Simulation summary

At the BEEF-vdW level, the (001) face of TaSi (P213, cubic) (t_film = 7.5 Å) shows a surface energy per unit area of 2.37 J/m2.
At the PET-MAD-S 1.6 (machine-learned potential) level, the (100) face of RbTl2F7 (Cmmm, orthorhombic) (t_film = 6.9 Å) shows a surface energy per unit area of 0.36 J/m2.
At the DFT-LDA level, the (100) surface of Ba2SbSnP (P21/m) (7.4 Å film) shows a surface energy per unit area of 0.42 J/m2.
According to r2SCAN+SOC, the (110) face of YB6 (yttrium hexaboride) (Pm-3m, cubic) (t_film = 11.5 Å) (remark: doubtful: it includes the strain energy of another functional's geometry) has a surface energy per unit area of 2.83 J/m2.
At the vdW-DF3-opt1 level, the (100) face of distorted perovskite strontium hafnium sulfide (t_film = 14.1 Å) (remark: doubtful: it includes the strain energy of another functional's geometry) shows a surface energy per unit area of 0.77 J/m2.
According to GGA-PBEsol, the (010) face of Cd3ZnS3Se (Cm, monoclinic) (t_film = 4.1 Å) has a surface energy per unit area of 0.31 J/m2.
At the r²SCAN level, the (11-20) surface of Y2PTe (P63/mmc) (4.1 Å film) shows a surface energy per unit area of 0.95 J/m2.
At the HSE level, the (11-20) face of LaRuCo2 (R3m, rhombohedral) (t_film = 6.2 Å) (remark: doubtful: it includes the strain energy of another functional's geometry) shows a surface energy per unit area of 1.36 J/m2.